titanium-doped tetragonal-phase Hf0.5Zr0.5O2 (P42/nmc), doping level 6.25% of cation sites, epitaxially strained to the (111) plane of the polar phase at 0% biaxial strain, in its own lowest-energy orientation, single Hf15Zr15Ti2O64 SQS | r²SCAN+rVV10 (remark: the tetragonal cell is distorted, and is tetragonal only on average) | density: 8.027 g/cm³ | effective polar phonon frequency: 194 cm-1
bare W(110), reaction HfCp(OMe)3 → HfC8H12O3* + H* + H* (in which further bonds part too; HfCp(OMe)3 = (cyclopentadienyl)trimethoxohafnium), 1.13 nm² cell, gas at 10 Pa | transition-state theory on optB88-vdW//r²SCAN+rVV10 (remark: r2SCAN+rVV10 missed its lab check on sticking probabilities; other bonds change too; with estimated vibrations) | log10 of the reverse rate constant in s⁻¹ (250 °C): -12.4
bare (111)-oriented copper surface, ordered monolayer of the phosphonic acid C4H11O3P (R-PO(OH)2 → RPO3H* + ½ H2, R = butyl), molecular coverage 4.55 nm⁻², 1 per periodic cell | rev-vdW-DF2 | number of gauche bonds in the tails: 0 per cell | mean number of bonds to the surface: 3 per molecule | mean bond length from the molecule's O to the surface's Cu: 2.17 Å
CHC overlayer on tetragonal WSi2(112) with Si termination, surface cell area 1.24 nm² | optB88-vdW//rev-vdW-DF2 (remark: not checked against measurements; the surface itself rearranges) | mean formation energy per adsorbate (0.8 per nm², against CH4(g) and H2(g)): 2.38 eV | mean formation energy per adsorbate (1.6 per nm², against CH4(g) and H2(g)): 2.43 eV | mean formation energy per adsorbate (4.8 per nm², against CH4(g) and H2(g)): 2.86 eV | mean formation energy per adsorbate (6.4 per nm², against CH4(g) and H2(g)): 2.92 eV | mean formation energy per adsorbate (8.0 per nm², against CH4(g) and H2(g)): 3.03 eV | mean formation energy per adsorbate (8.8 per nm², against CH4(g) and H2(g)): 3.13 eV
the gas-phase abstraction ScBr3 + SiH3 → ScBr2 + SiH3Br | ωB97X-D3(BJ) | Sc-Br distance (reacting bond in the first reactant): 2.41 Å | Sc-Br Mayer bond order (reacting bond in the first reactant): 1.12 | Hirshfeld charge on the Sc in the first reactant: 0.59 e
interstitial hydrogen in amorphous indium gallium zinc oxide (In:Ga:Zn = 3:1:2) | r²SCAN (remark: a learned potential made the glass; the activation energy is too high, to judge by measurements) | standard deviation over samples of the long-range migration barrier from the deepest site (charge +1): 0.19 eV
a-In–Ga–Zn–O with cation ratio In:Ga:Zn = 2:1:1, O atom (bonded to 2 In and 2 Zn; 3.89 Å from the defect) at an O vacancy holding two H (charge +2; as one H on metal and a hydroxyl; the missing O was bonded to 4 In; nearest metals In at 2.0 Å, In at 2.3 Å, In at 2.4 Å, In at 2.7 Å and In at 3.6 Å) | r²SCAN (remark: such values missed their lab check; a learned potential made the glass) | quadrupole coupling C_Q of ¹⁷O: 1.92 MHz | field-gradient asymmetry η: 0.38
CoSi2(111) without adsorbates, its outer trilayer consisting of one Co plane between two Si planes, surface Si atom (bonded to 3 Co and 2 Si, and to 2 O of the adsorbate; 0.1 Å above the adsorbate-free surface's top heavy atom) beside intact adsorbed O3, areal coverage of 0.91 per square nanometer | RPBE ΔSCF on r²SCAN+rVV10 geometries (remark: its lab check passed, but had no case like this; at best metastable, as a reacted form is lower) | core-level Si 2p3/2 binding energy (from the Fermi level, calibrated to one measured line): 100.37 eV | core-level Si 2p3/2 binding-energy shift (relative to the substrate's own line): 0.88 eV